Simulation summary

At the DFT-r2SCAN level, orthorhombic Ir2W (Pnma, orthorhombic) shows an electrons per atom (filled shells, W 5d) of 4.9, a band centre from the Fermi level (filled shells, W 5d) of -3.60 eV, an electrons per atom (filled shells, Ir 5d) of 7.8 and a band centre from the Fermi level (filled shells, Ir 5d) of -3.95 eV.